According to DFT (PBEsol), a neutral Te vacancy in PdPtSTe [Pmm2] (32-atom cell, from the pure elements) has a defect formation energy of 3.08 eV. According to HSE06 hybrid DFT, 2H-barium manganite [P6₃/mmc] (remark: not the ground state) has a calculated band gap of 2.73 eV. According to DFT (PBEsol), the neutral W vacancy in orthorhombic tungsten semicarbide (24 atoms/cell) has a density of states within about 0.4 eV of the Fermi level of 0.444 states/eV per atom. At the DFT (PBEsol) level, neutral Sc on the Ga site (site 1 of 6) in ScAlGa₆O₁₂ [P1] (relative to the pure elements, supercell of 40 atoms) (remark: doubtful: it includes the strain energy of another functional's geometry) shows a defect formation energy of -4.30 eV. At the PBE+D3(BJ) level, a sheet of Sb2Se2Te [R3m] (3 layers) (remark: doubtful) shows an ionization potential of 4.32 eV. According to DFT (PBEsol), a (112̄0)-oriented MgZn₄SSe₄ surface [R3m] (4.0-Å-thick slab) has an electron affinity of 3.40 eV. At the DFT (PBE) level, ScInAl₂N₄ [Pm] shows a shear modulus (Hill average) of 73.59 GPa, a Young's modulus (Hill average) of 190.5 GPa, a highest zone-centre vibration of the computed cell of 691.5 cm⁻¹ and an energy of mixing from InAlN2 and ScAlN2 in the Pmn21 structure of 10.31 meV/atom. According to DFT (PBEsol), CdZn₃S₂O₂ [Amm2] has a bulk modulus of 86 GPa. According to optB88-vdW, a (110)-oriented Ni₂AgSn surface [Fm3̄m] (8.6-Å-thick slab) has a work function of 4.62 eV. According to PET-OMat-S (machine-learned potential), FeCo₂Pt [C2/m] has a shear modulus (Hill average) of 118.4 GPa and a Young's modulus (Hill average) of 269.3 GPa. According to PET-OMat-S (machine-learned potential), the neutral In vacancy in In₂PN [P4̄m2] (relative to the pure elements, supercell of 32 atoms) has a defect formation energy of 3.35 eV. At the DFT (PBEsol) level, ZnHg₃S₄ [P4̄3m] shows a density of 6.942 g/cm³, a mean distance to the nearest neighbour of 2.416 Å, a lattice constant a of 5.751 Å, a mean distance from Zn to its 4 nearest neighbours of 2.339 Å and a mean distance from Hg to its 4 nearest neighbours of 2.545 Å. At the DFT (PBEsol) level, niobium monoxide [Pm3̄m] shows an energy of formation of -2.14 eV per atom. When it is measured, the formation enthalpy is -406.95 kJ/mol. According to PET-OMAD-S (machine-learned potential), a (112̄0)-oriented CdHgZn₂S₄ surface [P3m1] (5.9-Å-thick slab) has a surface energy of 0.34 J/m². At the PET-OMat-S (machine-learned potential) level, the (100) surface of Fe3NiP2 [Pmn21] (7.0 Å film) shows a surface energy of 1.86 J/m². According to SCAN, a (112̄0)-oriented BeSnAs₂ surface [R3m] (8.0-Å-thick slab) has a calculated smallest direct gap of 0.628 eV. At the SCAN level, Hf₂TaGe₄Si₂ [C222] shows a density of states within about 0.4 eV of the Fermi level of 0.262 states/eV per atom. At the DFT (PBE) level, the (11-20) surface of ScInAlN3 [P3m1] (9.4 Å film) shows an electron affinity of 4.13 eV. At the DFT (PBEsol) level, ScInGa₃AlN₆ [Cm] shows an energy of mixing from In2Ga3AlN6 and Sc2Ga3AlN6 in the Cm structure of -8.306 meV/atom. At the GFN1-xTB (tight binding) level, diamond-cubic germanium [Fd3̄m] shows a density of states within about 0.4 eV of the Fermi level of 0.056 states/eV per atom. According to r2SCAN+SOC, a (001)-oriented rock-salt thallous bromide surface (6.8-Å-thick slab) (remark: doubtful: it includes the strain energy of another functional's geometry) has a surface energy of 0.08 J/m². At the DFT (PBE) level, an As substitutional on Se in sulvanite-type copper niobium selenide (sublattice concentration 1/16) shows a lattice constant a of 5.733 Å, a mean distance from the doped site to its 4 nearest neighbours of 2.453 Å and a change in volume per atom of 0.051 %. At the DFT (PBE) level, the (100) surface of GeSiO4 [Cmmm] (12.3 Å film) shows an ionization potential of 8.03 eV. At the MACE-MPA-0 (machine-learned potential) level, TaNbN2 [P-6] shows an energy of formation of -1.01 eV per atom.